{"compound": "OsAl", "space_group": "Pm-3m", "system": "Co migration by the vacancy mechanism, on Al's site, paired with a vacancy of Al", "method": "DFT-r2SCAN", "remark": "not checked against measurements; in the lowest pair an atom of Os has filled the Al vacancy and left its own site empty", "solute–vacancy binding energy (positive = attractive) [eV]": 0.13}
{"compound": "titanium silicocarbide", "space_group": "#194", "system": "vacancy-mediated migration of Pd, occupying the Si lattice site, associated with a missing Si atom", "method": "RPBE on r2SCAN geometries", "remark": "not checked against measurements", "solute–vacancy binding energy (positive = attractive) [eV]": -0.02}